Computed values

| Crystal | Space group | Theory | Total energy with respect to the C2221 structure [meV atom⁻¹] |
|---|---|---|---|
| α-cristobalite SiO<sub>2</sub> | No. 92 | PBEsol | -9.99 |